Compound	Symmetry	System	Theory	Remark	E_form at the VBM (q = 0) [eV]	E_form at the VBM (q = -1) [eV]
hexagonal Al5C3N	P6_3/mmc, no. 194	B on the C site, Wyckoff 2a (0, 0, 0), at the chemical potential limit that most favors the defect	r2SCAN with HSE06 band edges	further charges may be stable	1.09	1.44